crystal	symmetry	system	method	remark	result
surface reaction SiH₃Cl* → SiH₂Cl* + H* over IrSi(011), Si-terminated, axes b < a < c, with a preadsorbed Ir density of 19.1 per nm²	-	lateral cell area: 1.57 nm²	RPBE//rev-vdW-DF2	not checked against measurements; it may split as it lands; an adsorbed state may be short-lived	reaction energy at infinite separation of the adsorbed species -1.70 eV
a-In–Ga–Zn–O with cation ratio In:Ga:Zn = 5:1:6	-	Zn atom (bonded to 4 O; to 5 O without the defect; 3.73 Å from the defect) at interstitial H (charge +1; as a hydroxyl; nearest metals In at 2.6 Å, In at 2.7 Å, In at 2.7 Å, Zn at 2.9 Å and Ga at 2.9 Å)	HSE06 on r²SCAN geometries	such values missed their lab check; a learned potential made the glass; includes a lasting rearrangement of the glass	⁶⁷Zn quadrupolar coupling constant C_Q 24.6 MHz
Co(CO)₃(NO)* → Co(CO)₂(NO)* + CO* on Si-terminated CoSi₂(111) with 2.7 N(CH₃)₂ nm⁻² preadsorbed	-	lateral cell area: 1.12 nm²	harmonic transition-state theory on RPBE//rev-vdW-DF2	DFT didn't follow the whole path; may be too fast, as any rise to the separated fragments isn't counted; the reactant is unbound in this method, so this means little	log10 of the forward rate constant in s⁻¹ at 200 °C -4.5; log10 of the forward rate constant in s⁻¹ at 300 °C -1.9; log10 of the forward rate constant in s⁻¹ at 400 °C 0.0
a-InGaO (In:Ga = 1:5)	-	O atom (bonded to 1 In and 2 Ga at 1.86 to 2.09 Å), pristine structure from quench run 4	LAK on r²SCAN geometries	such values missed their lab check; a learned potential made the glass	nuclear quadrupole coupling constant C_Q of ¹⁷O 4.81 MHz
ordered Ga₀.₅Al₀.₅Sb	P-4m2	Fe_{Ga}, atomically ordered alloy	DD-RSH-CAM	this method missed its lab check	maximum stable charge state, q_max 0.00 e; minimum stable charge q_min -1 e
HCl on the Al-terminated CuAl₂(001) slab (θ phase, initial H adatom density 19.2 per nm²)	-	lateral cell area: 1.46 nm²	RPBE//rev-vdW-DF2	the same calculation in rev-vdW-DF2 missed its lab check on clean surfaces	energy of adsorption (negative = exothermic) 0.02 eV
Nb	Im-3m	isolated 1.17 nm thick (110) slab, slab of 5 atomic layers, ordered O adlayer (6.4 atoms/nm²) on the top surface, 300 K, transport along [001]	RPBE on rescaled r²SCAN geometries	not checked against measurements	ballistic Landauer conductance per width 19.6 G₀/nm; Sharvin conductance per unit area 1.29 ×10¹⁵ S/m²; ballistic conductance per area normalized to the bulk value 0.680; (σ/τ)/(σ/τ)_bulk at equal constant τ 0.525; ballistic conductance normalised by that of the bare film for the same transport direction 0.792
F diffusion along the (10-12)[1-210] symmetric tilt grain boundary in hcp Ru	-	-	r2SCAN meta-GGA	this method missed its lab check	energy of the segregated solute minus that at its most stable site in bulk Ru -1.14 eV
amorphous In-Zn oxide (In:Zn = 1:3)	-	metal with a share of the trapped electrons at an O vacancy holding one H (charge -1; with two electrons trapped on metals)	LAK on r²SCAN geometries	such values missed their lab check, which had only other elements; a learned potential made the glass; most sites may ionize in a larger cell; some sites aren't minima in HSE06; some sites include a lasting rearrangement of the glass; most sites are probably less stable than at charge +1	average absolute ¹¹⁵In quadrupole coupling constant C_Q for the 3 sites where In is bonded to 5 O 238 MHz
the reaction Si2Cl6* → 2 SiCl3* on Si-terminated tetragonal MoSi2(112) precovered with 9.7 O per nm²	-	1.24 nm² cell	harmonic transition-state theory on RPBE//rev-vdW-DF2	the surface itself rearranges; the layer rearranges into a lower form than its reference; counts from the reactant's rearranged layer; the top may be too high, as its layer is in a higher form than the reactant's; the search may have missed a lower arrangement of the layer; may include a further rebuilding of the surface; a lower path may have been missed; only an estimate, as no saddle converged; may be too fast, as any rise to the separated fragments isn't counted; the reactant is unbound in this method, so this means little	log10 of the forward rate constant in s⁻¹ at 200 °C -15.7; log10 of the forward rate constant in s⁻¹ at 300 °C -10.9; log10 of the forward rate constant in s⁻¹ at 400 °C -7.5
gaseous MgCp(tBu)	-	name: (tert-butyl)(cyclopentadienyl)magnesium	ωB97M-V//ωB97X-D3(BJ)	-	change in cation energy upon geometry optimization from the neutral structure -0.74 eV
substitutional Pd on the Mo site in amorphous Mo₂C	-	mean across local environments, one per site	r2SCAN meta-GGA	not checked against measurements; a learned potential made the glass; some hops end in hardly any well; sites were chosen for an easy hop of the host's atom	activation barrier for a jump into an adjacent vacant Mo site 0.45 eV; activation energy of the vacancy hop relative to that of Mo itself (difference in barriers minus vacancy binding) -0.94 eV